BaGe₂P₂ (P4₂mc), 300 K; r2SCAN; phonon thermal conductivity (κ_ph) 2.2 W/m·K; isotope-pure lattice thermal conductivity (LTC) 2.3 W/m·K; lattice thermal conductivity at a grain size of 100 nm 1.3 W/m·K; phonon thermal diffusivity 1.5 mm²/s; volumetric specific heat at constant volume 1.52 MJ/(m³ K); heat-capacity-weighted anharmonic phonon linewidth as a percentage of frequency 1.8
MgCoF₆ (R3̄), 300 K; r2SCAN+U; phononic part of the thermal conductivity for heat flow along the crystallographic a axis 7.8 W/m·K; lattice thermal conductivity along the b axis 7.8 W/m·K; κ_L,c 11 W/m·K
Gd₃CuGeS₇ (P6₃), 600 K; r2SCAN; phononic part of the thermal conductivity for heat flow along the crystallographic a axis 1.1 W/m·K; lattice thermal conductivity along the b axis 1.1 W/m·K; κ_L,c 1.1 W/m·K
SrAlTaO₅ (C2/c), 300 K; r2SCAN; phonon thermal conductivity (κ_ph) 4.5 W/m·K; isotope-pure lattice thermal conductivity (LTC) 4.5 W/m·K; lattice thermal conductivity at a grain size of 100 nm 3.2 W/m·K; phonon thermal diffusivity 1.9 mm²/s; volumetric specific heat at constant volume 2.30 MJ/(m³ K); heat-capacity-weighted anharmonic phonon linewidth as a percentage of frequency 2.3